Compound & Space group & Case & Theory & Remark & Result \\
\hline
AlP (F-43m) with Zn on 3.12% of the Al sites (7.6×10²⁰ cm⁻³) & - & periodic array of neutral dopants, at the undoped r2SCAN lattice & r²SCAN & not checked against measurements & change in Fermi level penetration into the valence band caused by the spin–orbit interaction (undoped host, rigid-band model, matched hole concentration) 0.019 eV \\
Cu(hfac)(vtms) adsorbed on Al/Cu-terminated θ-CuAl2(101) & - & hfac: hexafluoroacetylacetonate, vtms: vinyltrimethylsilane, SiC5H12 & rev-vdW-DF2 & some starts fell apart, so it may be short-lived & ΔZPE_ads -0.07 eV; net atoms-in-molecules (AIM) charge of the adsorbate -1.57 e; ΔΦ upon adsorption (1 adsorbate per 1.88 nm²) -0.20 eV; upper end of the adsorbate's harmonic vibrational spectrum 3125 cm-1 \\
amorphous indium-gallium oxide (2:1 In:Ga) & - & In atom (neighbours O at 2.06, 2.11, 2.17 and 2.24 Å; H at 1.88 Å; nearest metal Ga at 3.22 Å; 1.88 Å from the defect) at an O vacancy holding two H (charge 0; as two H on metals; the missing O was bonded to 4 In; nearest metals In at 2.2 Å, In at 2.2 Å, In at 2.3 Å, In at 2.4 Å and Ga at 3.7 Å) & r²SCAN & such values missed their lab check, which had only other elements; a learned potential made the glass & C_Q (e²qQ/h) of ¹¹⁵In 144 MHz; electric field gradient asymmetry parameter 0.55 \\
amorphous indium-gallium oxide (1:1 In:Ga) & - & O atom (bonded to 3 In; 2.89 Å from the defect) at an O vacancy (charge +2; the missing O was bonded to 3 In and 1 Ga; nearest metals In at 2.4 Å, In at 2.5 Å, Ga at 2.7 Å, In at 2.7 Å and Ga at 3.2 Å) & LAK on r2SCAN geometries & such values missed their lab check; a learned potential made the glass; the structure isn't a minimum in HSE06 & nuclear quadrupole coupling constant C_Q of ¹⁷O 4.91 MHz \\
TS2 for aqueous Ge–O hydrolysis of Ge(OH)$_{3}$-OGe(OH)$_{3}$ (GeO$_{2}$ cluster model) by H2O & - & 1 further explicit water, in pure water, associative path; at this point: Ge-O breaks and 2 H transfers & B3LYP-D4/C-PCM & - & d(Ge–O) for the bond to the leaving group 1.932 angstrom; imaginary frequency (absolute value) 424 cm-1 \\
tetragonal TiO$_{2}$ (titanium oxide) & P4$_{2}$/mnm, no. 136 & rutile-type, [001] shear of (110) planes, otherwise stress-free & r²SCAN & past the first instability in r2SCAN & true stress in shear at 24.5% strain 23.2 GPa; true stress in shear at 26.2% strain 22.7 GPa; true stress in shear at 28% strain 21.6 GPa \\
Ge(100)-(2×1), with one SH and one H on each dimer, and every SH on the same side of the row & - & band of the bend of GeH bonded to three Ge (8 modes per cell), 1.3 nm² cell & r2SCAN+rVV10 & not checked against measurements & IR intensity per cell with the field normal to the surface 1.1 km/mol \\
4H-SiC & - & S-for-Si substitution (S$_{\mathrm{Si}}$), 4H polytype, charge 0, Cs symmetry, local vibrational mode: the 3rd highest of 4 found about its light atoms, mostly of atoms other than the defect's S, in a phonon gap & RPBE at r2SCAN's lattice & its lab check passed, but had no case like this & ω$_{harm}$ 690 cm-1 \\
amorphous Ta$_{2}$O$_{5}$ sandwiched between TiN(001) electrodes with 5.2 additional O atoms/nm² & - & O atom (bonded to 1 Ti at 1.84 Å and 1 Ta at 1.92 Å with an angle of 153°; 3.5 Å from the defect's centre; 2.0 Å into the amorphous Ta2O5 from the electrode's outer plane) at interstitial H (2.4 Å into the amorphous Ta2O5 from the electrode's outer plane) in a stack & r2SCAN ΔSCF & atoms' shifts narrowly missed their lab check; one small model of the interface & E$_{B}$(O 1s, with defect) − E$_{B}$(O 1s, same atom without defect) 0.35 eV \\
hexagonal Ti$_{3}$SiC$_{2}$ & P6$_{3}$/mmc, no. 194 & Cd-for-Si substitution (Cd$_{\mathrm{Si}}$) & RPBE on r2SCAN geometries & not checked against measurements & heat of solution of cadmium (references: bulk Cd and bulk Si) 1.42 eV \\
amorphous In-Ga-Zn-O (In:Ga:Zn = 1:3:6) & - & In atom (bonded to 5 O; to 6 O without the defect; 2.59 Å from the defect) at an O vacancy holding two H (charge +2; as one H on metal and a hydroxyl; the missing O was bonded to 3 In and 1 Zn; nearest metals In at 2.2 Å, In at 2.4 Å, Zn at 2.5 Å, In at 3.1 Å and In at 3.2 Å) & r²SCAN & such values missed their lab check, which had only other elements; a learned potential made the glass & C_Q (e²qQ/h) of ¹¹⁵In 256 MHz; electric field gradient asymmetry parameter 0.88 \\
cubic ordered Ga$_{0.75}$Al$_{0.25}$P & P$\bar{4}$3m, no. 215 & Pb-for-Al substitution (Pb$_{\mathrm{Al}}$), alloy with an ordered atomic arrangement & HSE & spin-orbit coupling matters here, and is left out; a charge may not be stable; this method missed its lab check & (-/0) level relative to the valence band maximum 2.21 eV; (-/0) level's depth below the conduction band minimum 0.07 eV \\
HCl/Cl-covered δ-Ni$_{2}$Si(100) (b < a < c, Ni-terminated, 5.7 Cl/nm²) & - & 1.05 nm² surface supercell & RPBE//rev-vdW-DF2 & the same calculation in rev-vdW-DF2 missed its lab check on clean surfaces; an adsorbed state may be short-lived & binding energy to the surface (negative if bound) -0.25 eV \\
amorphous In-Ga-Zn-O (In:Ga:Zn = 2:1:2) & - & O atom (bonded to 1 In, 1 Ga and 1 Zn at 1.80 to 2.20 Å), no defects, quench #7 & HSE06 on r2SCAN geometries & such values missed their lab check; a learned potential made the glass; the sign means little, as η is near 1 & nuclear quadrupole coupling constant C_Q of ¹⁷O 3.82 MHz \\
amorphous indium-gallium oxide (1:5 In:Ga) & - & Ga atom (bonded to 4 O at 1.81 to 1.86 Å) (the lower in coupling of 2 such), no defects, quench #3 & HSE06 on r2SCAN geometries & such values missed their lab check; a learned potential made the glass & ⁷¹Ga quadrupole coupling constant (C_Q) -17.3 MHz \\
wurtzite GaN & - & Si–Mn complex (Si$_{\mathrm{Ga}}$–Mn$_{\mathrm{Ga}}$), charge 0, Cs symmetry, local vibrational mode: the 5th highest of 8, mostly of atoms other than the defect's Si, in a phonon gap & r²SCAN & its lab check passed, but had no case like this & ω$_{harm}$ 494 cm-1; harmonic wavenumber after ¹⁴N → ¹⁵N isotope substitution at an N site 1.74 Å from the defect Si atom 484 cm-1 \\